Crystal	Case	Method	Remark	(+2/+1) charge transition level above the VBM of 4H-SiC [eV]
near-interface Si_C defect in SiO2/4H-SiC(1-100)	0.2 Å into the amorphous SiO2 from interface 1, at a site bonded to 1 O + 3 Si	TASK	one site in one model; one charge is only metastable; includes a wider rearrangement of the stack; the same calculation in HSE06 missed its lab check	-0.92